At the PET-OMAD-S (machine-learned potential) level, TaMoSe4 (#59) (remark: doubtful: it includes the strain energy of another functional's geometry) shows an enthalpy of formation of -0.78 eV atom⁻¹.
At the PBE level, WAlN2 (#156) shows an enthalpy of formation of -0.56 eV atom⁻¹.
According to PBE+D3(BJ), TiS3 (#11) has an enthalpy of formation of -1.14 eV atom⁻¹.
At the r2SCAN level, BaSrSb6 (P4/mmm) (remark: doubtful: it includes the strain energy of another functional's geometry) shows an enthalpy of formation of -0.42 eV atom⁻¹.
According to PBEsol, Bi8Te3Se3 (#12) (remark: doubtful: it includes the strain energy of another functional's geometry) has an enthalpy of formation of -0.19 eV atom⁻¹.
At the SevenNet-l3i5 (machine-learned potential) level, PbSnTe2 (R-3m) shows an enthalpy of formation of -0.36 eV atom⁻¹.
At the rev-vdW-DF2 level, a sheet of BiSbSeTe2 (#10) (1-layer-thick film) shows an enthalpy of formation of -0.18 eV atom⁻¹.
According to r2SCAN, NiCuAl2 (#123) has an enthalpy of formation of -0.47 eV atom⁻¹.